monoclinic In<sub>3</sub>AlCa<sub>2</sub>O<sub>8</sub> (space group #6) was studied in rMS-RPBEl (remark: doubtful), where its harmonic mean of the directional hole effective masses equals 2.252 m_e.
Within r2SCAN, RbVBr6 (space group C2/m) (remark: doubtful) is found to have a harmonic mean of the directional hole effective masses of 0.814 m_e.
Within PBEsol, CsRbCaBr4 (space group I4mm) is found to have a harmonic mean of the directional hole effective masses of 2.131 m_e.
Within HLE17, trigonal Al<sub>2</sub>Ga<sub>4</sub>P<sub>5</sub>Sb (space group #156) (remark: doubtful: the gap is so narrow that the bands may be inverted) is found to have a harmonic mean of the directional hole effective masses of 0.333 m_e.